the reaction RhF6* → RhF5* + F* on Rh(111) by rev-vdW-DF2 => r(Rh···F) of the scissile bond in the transition structure 2.43 Å, magnitude of the TS imaginary frequency with the slab atoms held fixed 120 cm⁻¹, Bader charge on the adsorbate in the transition state (net) -1.68 e, change in forward activation energy on including zero-point energy -0.04 eV
*Al(C₂H₅)₃ + *RhF₆ → *Al(C₂H₅)₃F + *RhF₅ on the mixed Al/Rh-terminated RhAl(110) surface by rev-vdW-DF2 (remark: the saddle is mainly another motion than the bond's breaking; further bonds break past the saddle) => r(Rh···F) of the scissile bond in the transition structure 2.31 Å, forming Al-F bond distance at the TS 3.43 Å, magnitude of the TS imaginary frequency with the slab atoms held fixed 39 cm⁻¹, Bader charge on the adsorbate in the transition state (net) -1.85 e